Calculated properties

Zr2CN in P4/nmm, (100) surface, 9.8 Å film by PBEsol => DOS within ~0.2 eV of EF 0.390 states/eV per atom
TiCd in P4/nmm, (100) surface, 10.0 Å film by r²SCAN => DOS within ~0.2 eV of EF 0.895 states/eV per atom